Simulation summary

Formula & System & Method & Remark & C_Q(¹⁷O) [MHz] \\
\hline
a-In–Ga–Zn–O with cation ratio In:Ga:Zn = 1:1:4 & O atom (bonded to 1 Ga and 3 Zn at 1.85 to 2.05 Å), pristine structure from quench run 1 & HSE06 on r2SCAN geometries & such values missed their lab check; a learned potential made the glass & -2.49 \\